First-principles data

r2SCANh gives Gd3GaO6 (#146) a calculated band gap of 5.21 eV.
DSH gives MgZn2Se3 (#36) (in the MgZn2S3 lattice) a calculated smallest direct gap of 4.284 eV.
MS0 predicts that Mg2YAg (#216) has a volume of 22.2 Å³/atom.
LDA+U gives BaFeO3 (Pm-3m) (-2.25% biaxial strain in the (001) plane) a density of states within about 0.2 eV of the Fermi level of 0.153 states/eV per atom, a spin polarisation near the Fermi level of 74.58 %, a largest spin moment on one atom of 3.589 μB, an energy relative to the unstrained cell of 11.98 meV/atom and a mean in-plane stress, positive in tension of -7.385 GPa.